First-principles data

gas-phase dissociative ionization e⁻ + OsMe4 → OsMe3 + CH3⁺ + 2 e⁻ | B2GP-PLYP-D3(BJ)//ωB97X-D3(BJ) (remark: not checked against measurements) | thermochemical onset at 0 K 12.77 eV
gas-phase ion-pair dissociation e⁻ + NH2Br → NHBr⁺ + H⁻ + e⁻ | ωB97M-V//ωB97X-D3(BJ) (remark: not checked against measurements; a ground state's spin is unsure) | thermochemical onset at 0 K 13.36 eV
dissociative ionization of gaseous SbF by electron impact to form Sb⁺ + F + 2 e⁻ | CCSD(T)//ωB97X-D3(BJ) (remark: not checked against measurements; an atom's spin-orbit lowering may be too small) | thermochemical onset at 0 K 12.78 eV
gas-phase dissociative ionization e⁻ + SiMe3(OPh) → SiMe3 + OPh⁺ + 2 e⁻ | PBE0-D3(BJ)//ωB97X-D3(BJ) (remark: not checked against measurements) | thermochemical onset at 0 K 12.81 eV
process e⁻ + Ga(NH3) → Ga⁻ + NH3 (DEA, gas phase) | B2GP-PLYP-D3(BJ)//ωB97X-D3(BJ) (remark: not checked against measurements; an atom's spin-orbit lowering may be too small) | thermochemical onset at 0 K 0.18 eV
gas-phase dissociative ionization e⁻ + Mo(PhEt)(CO) → Mo(PhEt) + CO⁺ + 2 e⁻, PhEt: ethylbenzene | r²SCAN-D4//ωB97X-D3(BJ) (remark: not checked against measurements) | thermochemical onset at 0 K 16.30 eV
gas-phase dissociative ionization e⁻ + H2 → H⁺ + H + 2 e⁻, parent molecule: hydrogen | r²SCAN-D4//ωB97X-D3(BJ) | thermochemical onset at 0 K 17.98 eV
gas-phase electron-impact dissociative ionization TiCl2(NH2)2 + e⁻ → Cl⁺ + TiCl(NH2)2 + 2e⁻ | PBE0-D3(BJ)//ωB97X-D3(BJ) (remark: not checked against measurements) | thermochemical onset at 0 K 17.17 eV
gas-phase dissociative ionization e⁻ + MoOCl(OiPr) → MoCl(OiPr)⁺ + O + 2 e⁻ | r²SCAN-D4//ωB97X-D3(BJ) (remark: not checked against measurements) | thermochemical onset at 0 K 13.94 eV
gas-phase dissociative ionization e⁻ + IrCp(CO)2 → Ir(CO)2⁺ + Cp + 2 e⁻ | r²SCAN-D4//ωB97X-D3(BJ) (remark: not checked against measurements; a ground state's spin is unsure) | thermochemical onset at 0 K 12.59 eV
the gas-phase dissociative ionization e⁻ + CF2Cl → CFCl + F⁺ + 2 e⁻ | PBE0-D3(BJ)//ωB97X-D3(BJ) (remark: not checked against measurements) | thermochemical onset at 0 K 21.60 eV
the gas-phase dissociative electron attachment e⁻ + Et2S2 → CH3CH2SSCH2 + CH3⁻, parent molecule: diethyl disulfide | B2GP-PLYP-D3(BJ)//ωB97X-D3(BJ) (remark: not checked against measurements) | thermochemical onset at 0 K 3.53 eV
the gas-phase dissociative ionization e⁻ + RuBr2(CO) → RuBr2 + CO⁺ + 2 e⁻ | B2GP-PLYP-D3(BJ)//ωB97X-D3(BJ) (remark: not checked against measurements) | thermochemical onset at 0 K 15.53 eV
polar dissociation of an isolated C2F5Br molecule to CF2Br⁺ and CF3⁻ by electron impact, parent molecule: bromopentafluoroethane | B2GP-PLYP-D3(BJ)//ωB97X-D3(BJ) (remark: not checked against measurements) | thermochemical onset at 0 K 10.50 eV
gas-phase ion-pair dissociation e⁻ + FeBr(CO) → Fe(CO)⁺ + Br⁻ + e⁻ | ωB97M-V//ωB97X-D3(BJ) (remark: not checked against measurements; unsure, as CCSD(T) disagrees) | thermochemical onset at 0 K 7.43 eV
gas-phase dissociative electron attachment e⁻ + SnMe2(NMe2) → SnMe2 + NMe2⁻ | B2GP-PLYP-D3(BJ)//ωB97X-D3(BJ) (remark: not checked against measurements) | thermochemical onset at 0 K 1.12 eV
gas-phase dissociative ionization e⁻ + Si(iPr)F3 → SiF3⁺ + iPr + 2 e⁻ | r²SCAN-D4//ωB97X-D3(BJ) (remark: not checked against measurements) | thermochemical onset at 0 K 12.89 eV
the gas-phase dissociative ionization e⁻ + SiBr(OMe) → Si(OMe)⁺ + Br + 2 e⁻ | PBE0-D3(BJ)//ωB97X-D3(BJ) (remark: not checked against measurements) | thermochemical onset at 0 K 10.29 eV
gas-phase dissociative electron attachment e⁻ + SnMeF3 → SnF3⁻ + CH3 | PBE0-D3(BJ)//ωB97X-D3(BJ) (remark: not checked against measurements) | thermochemical onset at 0 K -1.06 eV
neutral loss of SiH3 on electron ionization of gas-phase V(SiH3)3 (giving rearranged V(SiH3)2⁺ + 2e⁻) | r²SCAN-D4//ωB97X-D3(BJ) (remark: not checked against measurements) | thermochemical onset at 0 K 7.55 eV
the gas-phase dissociative ionization e⁻ + GaH3(OMe2) → GaH3⁺ (as loosely held pieces) + Me2O + 2 e⁻ | CCSD(T)//ωB97X-D3(BJ) (remark: not checked against measurements) | thermochemical onset at 0 K 10.98 eV
gas-phase dissociative electron attachment e⁻ + Rh(allyl)(CO) → Rh(CO) + allyl⁻ | CCSD(T)//ωB97X-D3(BJ) (remark: not checked against measurements) | thermochemical onset at 0 K 2.59 eV
gas-phase ion-pair formation e⁻ + BMe2(SiCl3) → BMe(SiCl3)⁺ + CH3⁻ + e⁻ | CCSD(T)//ωB97X-D3(BJ) (remark: not checked against measurements) | thermochemical onset at 0 K 11.26 eV
SnH2Br⁺ formation from gas-phase SnH3Br (e⁻ + SnH3Br → SnH2Br⁺ + H + 2e⁻) | B2GP-PLYP-D3(BJ)//ωB97X-D3(BJ) (remark: not checked against measurements) | thermochemical onset at 0 K 10.73 eV